Be2SnGeAs4 (I-4) by r2SCAN → average Bader charge of Be 1.57 e, average Bader charge of Sn 0.80 e, average Bader charge of Ge 0.51 e, average Bader charge of As -1.11 e
Pd$_{6}$Ge$_{2}$Sb (No. 189) by r2SCAN → average Bader charge of Pd -0.23 e, average Bader charge of Ge 0.41 e, average Bader charge of Sb 0.55 e
MgSn3Cl8 (C222) by r2SCAN+rVV10 → average Bader charge of Mg 1.74 e, average Bader charge of Sn 1.35 e, average Bader charge of Cl -0.72 e
C$_{18}$H$_{10}$F$_{4}$ (No. 2) by r2SCAN+rVV10 → average Bader charge of C 0.11 e, average Bader charge of H 0.08 e, average Bader charge of F -0.70 e
Ca2Fe2O5 (Pnma) by r2SCAN+U → average Bader charge of Ca 1.59 e, average Bader charge of Fe 1.82 e, average Bader charge of O -1.36 e
Ba$_{2}$NbWO$_{6}$ (No. 225) by r2SCAN+U → average Bader charge of Ba 1.58 e, average Bader charge of Nb 2.76 e, average Bader charge of W 2.13 e, average Bader charge of O -1.34 e
Cs8H3Br4Cl (R-3m) by r2SCAN+rVV10 → average Bader charge of Cs 0.81 e, average Bader charge of H -0.77 e, average Bader charge of Br -0.83 e, average Bader charge of Cl -0.85 e
C$_{11}$H$_{10}$F$_{3}$IN$_{2}$O$_{3}$S (No. 2) by r2SCAN+rVV10 → average Bader charge of C 0.34 e, average Bader charge of H 0.12 e, average Bader charge of O -1.40 e, average Bader charge of N -1.34 e, average Bader charge of S 3.52 e, average Bader charge of I 0.47 e
K2Sc2Sb2O (I4/mmm) by r2SCAN+rVV10 → average Bader charge of K 0.74 e, average Bader charge of Sc 1.70 e, average Bader charge of Sb -1.71 e, average Bader charge of O -1.46 e
SrLa$_{2}$P (No. 160) by r2SCAN+rVV10 → average Bader charge of Sr 0.55 e, average Bader charge of La 0.88 e, average Bader charge of P -2.06 e
Sc$_{3}$Ag$_{2}$Zn$_{9}$ (No. 71) by r2SCAN → average Bader charge of Sc 1.55 e, average Bader charge of Ag -0.61 e, average Bader charge of Zn -0.38 e
BaCaZrSnO$_{6}$ (No. 216) by r2SCAN → average Bader charge of Ba 1.58 e, average Bader charge of Ca 1.67 e, average Bader charge of Zr 2.65 e, average Bader charge of Sn 2.59 e, average Bader charge of O -1.42 e
Ba$_{7}$Ag$_{4}$Au (No. 8) by r2SCAN → average Bader charge of Ba 1.07 e, average Bader charge of Ag -1.47 e, average Bader charge of Au -1.58 e
Sr$_{2}$AgHg (No. 38) by r2SCAN → average Bader charge of Sr 1.30 e, average Bader charge of Ag -1.23 e, average Bader charge of Hg -1.36 e
La$_{2}$HfCo$_{9}$ (No. 166) by r2SCAN → average Bader charge of La 1.07 e, average Bader charge of Hf 1.66 e, average Bader charge of Co -0.42 e
sodium antimony disulfide (No. 12) by r2SCAN → average Bader charge of Na 0.86 e, average Bader charge of Sb 1.25 e, average Bader charge of S -1.06 e
NbFePd14 (P4/mmm) by r2SCAN → average Bader charge of Nb 1.58 e, average Bader charge of Fe 0.88 e, average Bader charge of Pd -0.18 e
YGaF$_{6}$ (No. 12) by r2SCAN+rVV10 → average Bader charge of Y 2.45 e, average Bader charge of Ga 2.21 e, average Bader charge of F -0.78 e
PbErCuSe3 (Pnma) by r2SCAN → average Bader charge of Pb 1.07 e, average Bader charge of Er 1.87 e, average Bader charge of Cu 0.30 e, average Bader charge of Se -1.08 e
Ag$_{3}$O$_{2}$(SeO$_{4}$) (No. 36) by r2SCAN → average Bader charge of Ag 1.01 e, average Bader charge of Se 2.90 e, average Bader charge of O -0.99 e
LaPdCuAu (No. 160) by r2SCAN → average Bader charge of La 1.64 e, average Bader charge of Pd -0.74 e, average Bader charge of Cu 0.04 e, average Bader charge of Au -0.93 e
Y$_{2}$MgRh$_{4}$As$_{3}$ (No. 115) by r2SCAN → average Bader charge of Y 1.78 e, average Bader charge of Mg 1.58 e, average Bader charge of Rh -0.86 e, average Bader charge of As -0.56 e
Ti$_{9}$Zn$_{2}$Al (No. 123) by r2SCAN → average Bader charge of Ti 0.51 e, average Bader charge of Zn -1.59 e, average Bader charge of Al -1.40 e
Hf$_{4}$N$_{3}$S (No. 194) by r2SCAN → average Bader charge of Hf 1.89 e, average Bader charge of N -2.02 e, average Bader charge of S -1.51 e